DFT results

PBEsol gives C4Mo2Ti2V (P-3m1, No. 164) a theoretical density of 6.89 g/cm^3, an E_compound − E_competing phases of 42 meV/atom and an electronic DOS g(EF) of 0.45 per eV per atom.

r2SCAN predicts that ordered MnCo2Ge0.5Si0.5 (P4/mmm, No. 123) has a theoretical density of 8.29 g/cm^3, an E_compound − E_competing phases of 2 meV/atom, an atomization energy per atom of 4.60 eV/atom and an electronic DOS g(EF) of 0.29 per eV per atom.

PBEsol gives BaGe2Pd3 (P6/mmm, No. 191) a theoretical density of 8.67 g/cm^3, an E_compound − E_competing phases of 55 meV/atom and an electronic DOS g(EF) of 0.73 per eV per atom.

r²SCAN+rVV10 gives FO2V (Cmcm, No. 63) a theoretical density of 3.65 g/cm^3 and an atomization energy per atom of 5.51 eV/atom.